Crystal	Symmetry	Case	Functional	Remark	Result
Be2GaPN4	No. 7	sodium at an interstitial site (Na_i)	r2SCAN, against HSE06's band edges	-	donor ionization energy ΔE_D from the conduction band edge 1.32 eV; min(E_T − E_V, E_C − E_T) for the deepest defect level 1.32 eV; acceptor energy level E_A measured from the top of the valence band 5.21 eV
SnAs	C2/m	interstitial H	a hydrogen-like model (on r2SCAN+rVV10's band mass)	a hydrogen-like estimate	donor ionization energy ΔE_D from the conduction band edge 0.01 eV; min(E_T − E_V, E_C − E_T) for the deepest defect level 0.01 eV
Al3AsP2	No. 36	hydrogen at an interstitial site (H_i)	r2SCAN+rVV10, against HSE06's band edges	-	donor ionization energy ΔE_D from the conduction band edge 1.45 eV; acceptor energy level E_A measured from the top of the valence band 1.11 eV; min(E_T − E_V, E_C − E_T) for the deepest defect level 1.11 eV; defect formation energy of interstitial hydrogen in the +1 charge state for E_F at the top of the valence band 1.02 eV
LiAg3HfTe4	No. 215	hydrogen at an interstitial site (H_i)	r2SCAN+rVV10, against HSE06's band edges	-	donor ionization energy ΔE_D from the conduction band edge 1.76 eV; acceptor energy level E_A measured from the top of the valence band 0.58 eV; min(E_T − E_V, E_C − E_T) for the deepest defect level 0.58 eV; defect formation energy of interstitial hydrogen in the +1 charge state for E_F at the top of the valence band 1.29 eV